Task: estimate the rev-vdW-DF2 result for WMoSeTe2S in P3m1.
Answer: direction-averaged hole mass m_h (harmonic mean) 1.075 m_e

Q: What does DFT (PBEsol) give for YScN2 in P-4m2?
A: The direction-averaged hole mass m_h (harmonic mean) is 1.227 m_e.